DFT results

harmonic transition-state theory on rev-vdW-DF2 gives the bond-breaking step MoF6* → MoF5* + F* on fluorine-precovered molybdenum (110), 7.1 F nm⁻² (slab cell with a surface area of 1.12 nm²) (remark: this method missed its lab check on clean surfaces' barriers; the layer rearranges into a higher form than its reference, and a lower one may exist; no saddle, as the path falls straight to the products; further bonds break past the saddle) a common logarithm of the reaction probability per surface collision from the gas phase at 300 °C, layer blocking not included of 0.0.
harmonic transition-state theory on r2SCAN+rVV10//rev-vdW-DF2 predicts that the bond-breaking step HCN* → CH* + N* on nitrogen-precovered ruthenium (0001), 5.9 N nm⁻² (slab cell with a surface area of 1.02 nm²) (remark: the same calculation in rev-vdW-DF2 missed its lab check on clean surfaces' barriers; the barrier may be too high, as the path starts above the reactants' lowest state; any barrier to entering the layer is left out) has a common logarithm of the reaction probability per surface collision from the gas phase at 300 °C, layer blocking not included of -3.1.
harmonic transition-state theory on RPBE//rev-vdW-DF2 predicts that the reaction HCOOH* → HCOO* + H* on Rh(111) precovered with 4.0 C per nm² (1.01 nm² cell) (remark: any barrier to entering the layer is left out) has a common logarithm of the reaction probability per surface collision from the gas phase at 300 °C, layer blocking not included of -8.4.
harmonic transition-state theory on optB88-vdW//rev-vdW-DF2 gives splitting of chemisorbed HCl into chlorine and hydrogen adatoms on Ir(111) pre-covered by chlorine at 6.8 atoms/nm² (slab cell with a surface area of 1.03 nm²) (remark: the same calculation in rev-vdW-DF2 missed its lab check on clean surfaces' barriers; any barrier to entering the layer is left out) a common logarithm of the reaction probability per surface collision from the gas phase at 300 °C, layer blocking not included of -0.2.